DFT results

thulium silver selenide TmAgSe2 (space group P2_12_12_1) by mBEEF => net magnetization 0.47 Bohr magnetons per atom
uranium arsenide UAs2 (space group P4/nmm) by r2SCAN => net magnetization 0.54 Bohr magnetons per atom
Pt-Pd-Sn compound Pt2Pd2Sn, slab cut parallel to the (100) plane, thickness ≈ 9 Å, indexed as {100} in the underlying tetragonal cell, Co substituted for the outermost Pd by r2SCAN => net magnetization 0.31 Bohr magnetons per atom
MnBiSe2Br, slab cut parallel to the (001) plane, thickness of about 13 Å, with substitution of the outermost Bi by Sb by r2SCAN => net magnetization 1.00 Bohr magnetons per atom
CsCl-type MgTb by mBEEF => net magnetization 3.23 Bohr magnetons per atom
Ti-Mn-Rh compound TiMnRh2 (space group P4/mmm) by PBEsol+SOC => net magnetization 1.21 Bohr magnetons per atom
Fe-Co-Al compound FeCo4Al3 (space group P4/mmm) by HSE06 => net magnetization 0.70 Bohr magnetons per atom
Fe, slab cut parallel to the (0001) plane, thickness of about 8 Å, with substitution of the outermost Fe by Ni by LDA+SOC => net magnetization 1.40 Bohr magnetons per atom
Mn3Si2 (space group R-3m) by SCAN+rVV10 => net magnetization 1.52 Bohr magnetons per atom
Mn-Ga-Al compound Mn3Ga2Al2 (space group C2/m), (100) surface, 8.1 Å thick film by HSE06 => net magnetization 1.58 Bohr magnetons per atom
Np-Al compound NpAl4 (space group Imma), (100) surface, 4.4 Å thick film by SOGGA (remark: not the ground state; doubtful) => net magnetization 0.93 Bohr magnetons per atom
CsNiBr3 (space group P63/mmc), (11-20) surface, 11.1 Å film by LDA => net magnetization 0.40 Bohr magnetons per atom
Ti-Cu-In compound Ti3Cu2In3 (space group P-62m) by r2SCAN+rVV10 => net magnetization 0.12 Bohr magnetons per atom
terbium iridium boride TbIr2B2 (space group Fddd) by SCAN+rVV10 => net magnetization 1.21 Bohr magnetons per atom
Co-Ni-Cu compound Co3NiCu3 (space group Imm2), (010) surface, 8.7 Å thick film by BEEF-vdW => net magnetization 0.81 Bohr magnetons per atom
Ti-Ag compound Ti2Ag3 (space group P4/nmm), (100) surface, 6.7 Å thick film by HSE06 => net magnetization 0.60 Bohr magnetons per atom
FePb (space group P6/mmm) by v2-sregTM => net magnetization 1.17 Bohr magnetons per atom
Cr-Co compound CrCo5 (space group Cm), (010) surface, 6.2 Å thick film by PBEsol (remark: doubtful: the cells may be in different spin or electronic states, so their differences needn't come from the stated change) => net magnetization 1.18 Bohr magnetons per atom
Fe-Rh-Co-Ga compound FeRhCoGa (space group F-43m) by optPBE-vdW => net magnetization 1.20 Bohr magnetons per atom
vanadium sulfide V3S4 (space group C2/m) by LDA (remark: not the ground state) => net magnetization 0.24 Bohr magnetons per atom
V2Fe5Pt (space group C222) by PBEsol (remark: doubtful) => net magnetization 0.97 Bohr magnetons per atom
monoclinic GdNbO4(110) surface, 9.6 Å thick film by HSEsol => net magnetization 1.17 Bohr magnetons per atom
Mn-Pd-Al compound MnPd3Al4 (space group P4/mmm), (110) surface, 8.4 Å thick film by r2SCAN => net magnetization 0.43 Bohr magnetons per atom
SrMn2F6 (space group C2/m) by HSE06 (remark: not the ground state) => net magnetization 1.11 Bohr magnetons per atom
Pd-Ni compound Pd5Ni (space group C2/m) by LDA => net magnetization 0.40 Bohr magnetons per atom
Li2IrCl6 (space group R-3) by PBEsol+SOC => net magnetization 0.03 Bohr magnetons per atom
sodium uranium sulfide Na2US3 (space group C2/m), (010) surface, 5.9 Å thick film by r2SCAN => net magnetization 0.00 Bohr magnetons per atom
tantalum tungsten carbide Ta4WC5, slab cut parallel to the (100) plane, approximately 14 Å thick, {211} in cubic notation, with vanadium replacing the outermost tantalum by r2SCAN => net magnetization 0.09 Bohr magnetons per atom
Fe-Ag-Cu compound FeAg6Cu2 (space group Fmmm) by PBEsol => net magnetization 0.32 Bohr magnetons per atom
BaSrUNiO6 (space group F-43m) by r2SCAN => net magnetization 0.20 Bohr magnetons per atom
manganese carbide Mn3C2 (space group R-3c) by MS0 => net magnetization 1.35 Bohr magnetons per atom
AcCuTeO6(11-20) surface (space group P312), 10.4 Å thick film by HSE06 => net magnetization 0.11 Bohr magnetons per atom